First-principles data

crystal & system & method & remark & result \\
\hline
bare Al(111) surface & ordered monolayer of the phosphonic acid C2H7O3P (R-PO(OH)2 → RPO3H* + ½ H2, R = ethyl), grafting density 4.84 molecules/nm², 1 per simulation cell & rev-vdW-DF2 & not checked against measurements; a thicker slab binds a little more weakly & reaction energy per molecule (from the uncoated surface and the gas, negative if favourable) -2.52 eV; reaction energy per area (from the uncoated surface and the gas, negative if favourable) -12.2 eV/nm² \\
clean (10-10) facet of AlN & ordered monolayer of the carboxylic acid C8H8O2 (R-COOH → RCOO* + H*, R = benzyl, H* on a surface anion), grafting density 2.59 molecules/nm², 2 per simulation cell & rev-vdW-DF2 & not checked against measurements & reaction energy per molecule (from the uncoated surface and the gas, negative if favourable) -4.99 eV; reaction energy per area (from the uncoated surface and the gas, negative if favourable) -12.9 eV/nm² \\
bare Au(111) surface & ordered monolayer of the carboxylic acid C7H6O2 (R-COOH → RCOO* + ½ H2, R = phenyl), grafting density 3.43 molecules/nm², 1 per simulation cell & r²SCAN+rVV10 on rev-vdW-DF2 geometries & not checked against measurements; without the herringbone reconstruction & reaction energy per molecule (from the uncoated surface and the gas, negative if favourable) -0.02 eV; work function of the uncoated surface 5.28 eV \\
bare Pt(111) & ordered monolayer of the thiol C7H8S (R-SH → RS* + ½ H2, R = benzyl), 5 molecules per nm², 2 per cell & optB88-vdW on rev-vdW-DF2 geometries & not checked against measurements & reaction energy per molecule (from the uncoated surface and the gas, negative if favourable) -1.92 eV \\
bare Ni(111) surface & ordered monolayer of the phosphonic acid C12H27O3P (R-PO(OH)2 → RPO3H* + ½ H2, R = dodecyl), grafting density 3.21 molecules/nm², 1 per simulation cell & rev-vdW-DF2 & not checked against measurements & reaction energy per molecule (from the uncoated surface and the gas, negative if favourable) -2.36 eV; reaction energy per area (from the uncoated surface and the gas, negative if favourable) -7.6 eV/nm²; work function of the uncoated surface 5.37 eV \\
bare Ag(111) surface & ordered monolayer of the carboxylic acid C12H25NO2 (R-COOH → RCOO* + ½ H2, R = 11-aminoundecyl), grafting density 3.97 molecules/nm², 2 per simulation cell & rev-vdW-DF2 & not checked against measurements & reaction energy per molecule (from the uncoated surface and the gas, negative if favourable) -1.23 eV; reaction energy per area (from the uncoated surface and the gas, negative if favourable) -4.9 eV/nm²; work function of the uncoated surface 4.78 eV \\
bare tetragonal SrTiO3(001), SrO-ended & ordered monolayer of the thiol C12H26S (R-SH → RS* + H*, R = dodecyl, H* on a surface anion), 3.3 molecules per nm², 1 per cell & rev-vdW-DF2 & not checked against measurements & reaction energy per molecule (from the uncoated surface and the gas, negative if favourable) -2.22 eV; reaction energy per area (from the uncoated surface and the gas, negative if favourable) -7.3 eV/nm² \\
bare Ru(0001) & ordered monolayer of the phosphonic acid C10H6F17O3P (R-PO(OH)2 → RPO3H* + ½ H2, R = 1H,1H,2H,2H-perfluorodecyl), 3.17 molecules per nm², 2 per cell & rev-vdW-DF2 & not checked against measurements & reaction energy per molecule (from the uncoated surface and the gas, negative if favourable) -2.63 eV; reaction energy per area (from the uncoated surface and the gas, negative if favourable) -8.4 eV/nm²; work function of the uncoated surface 5.34 eV \\
clean rutile TiO2(110) & ordered monolayer of the carboxylic acid C8H8O2 (R-COOH → RCOO* + H*, R = benzyl, H* on a surface anion), grafting density 5.23 molecules/nm², 2 per simulation cell & r²SCAN+rVV10 on rev-vdW-DF2 geometries & not checked against measurements; sensitive to the slab's thickness; not every molecule is bonded to the surface; protons moved, so the layer isn't quite the equation's product & reaction energy per molecule (from the uncoated surface and the gas, negative if favourable) -1.74 eV \\
clean rutile GeO2(110) & ordered monolayer of the alcohol C8H18O (R-OH → RO* + H*, R = octyl, H* on a surface anion), grafting density 2.8 molecules/nm², 1 per simulation cell & rev-vdW-DF2 & not checked against measurements; sensitive to the slab's thickness & reaction energy per molecule (from the uncoated surface and the gas, negative if favourable) -2.10 eV; reaction energy per area (from the uncoated surface and the gas, negative if favourable) -5.9 eV/nm² \\
bare CoSi2(111), ending in a Si-Co-Si trilayer & ordered monolayer of the carboxylic acid C7H6O2 (R-COOH → RCOO* + ½ H2, R = phenyl), 3.28 molecules per nm², 2 per cell & BEEF-vdW on rev-vdW-DF2 geometries & not checked against measurements & reaction energy per molecule (from the uncoated surface and the gas, negative if favourable) -1.14 eV; work function of the uncoated surface 5.37 eV \\
uncoated wurtzite-phase ZnO (10-10) & ordered monolayer of the carboxylic acid C12H22O2 (R-COOH → RCOO* + H*, R = undec-10-enyl, H* on a surface anion), grafting density 2.98 molecules/nm², 1 per simulation cell & r²SCAN+rVV10 on rev-vdW-DF2 geometries & not checked against measurements & reaction energy per molecule (from the uncoated surface and the gas, negative if favourable) -3.30 eV \\